First-principles data

1. Sc2Zr8O19 [P-4m2]: r2SCAN meta-GGA largest thickness-shear coupling k² 3.0 %, maximum effective transverse piezoelectric stress constant of a clamped thin film 1.25 C m⁻², (e31,f²/ε)_max 3.3 GPa
2. tetragonal VMnMgF6 [No. 102]: r²SCAN+U and HSE06 largest thickness-shear coupling k² 0.1 %, maximum effective transverse piezoelectric stress constant of a clamped thin film 0.07 C m⁻², (e31,f²/ε)_max 0.11 GPa